| Crystal | System | Functional | Remark | E_mix (reference: HgGeCl6 and HgGeBr6 sheets of the same type) [meV per atom] |
|---|---|---|---|---|
| Br3Cl3GeHg | 2D sheet | DFT-PBEsol | doubtful: the cell and its end members may not have kept one structure | -3.713 |